Calculated properties

Within HSE06 hybrid DFT, InSr2NaAs2Te (space group C2/m) is found to have a calculated band gap of 1.05 eV.
Within GW (G₀W₀@r2SCAN), Cs2P2S6 (space group Immm) (start: r²SCAN) is found to have a calculated band gap of 4.15 eV.
CrPO4 (chromium orthophosphate) (space group Pnma) was studied in HSE06 hybrid DFT, where its calculated band gap equals 4.42 eV.
Within r2SCAN meta-GGA, ZnRb2H4 (space group Pnma) is found to have a calculated band gap of 4.58 eV.
KGaO2 (space group I-42d) was studied in HSE06 hybrid DFT, where its calculated band gap equals 4.71 eV.
Within r2SCAN meta-GGA, AcLu2S4 (space group Cmcm) is found to have a calculated band gap of 0.00 eV.
CaSrTeSe (space group P63mc) was studied in HSE06 hybrid DFT, where its calculated band gap equals 2.40 eV.
Within r2SCAN meta-GGA, InAu3AgPd5 (space group C2/m) is found to have a calculated band gap of 0.00 eV.